{"compound": "amorphous InGaZnO4 (cooled at 270 K/ps)", "system": "O atom (neighbours Zn at 1.86 Å (which has 3 O), Ga at 1.92 Å (4 O), Zn at 2.14 Å (5 O), In at 2.27 Å (5 O); 3.47 Å from the defect) at an O vacancy (charge +2; the missing O was bonded to 1 In and 2 Zn; nearest metals Zn at 2.6 Å, Zn at 2.7 Å, In at 3.1 Å, Zn at 3.5 Å and Ga at 3.6 Å)", "method": "LAK with a full core hole on r2SCAN geometries", "remark": "such values missed their lab check; a learned potential made the glass; includes a lasting rearrangement of the glass", "shift of the onset of the O K-edge absorption (relative to the same atom without the defect) [eV]": -0.17, "shift of the centroid of the O K-edge absorption (relative to the same atom without the defect) [eV]": 0.07}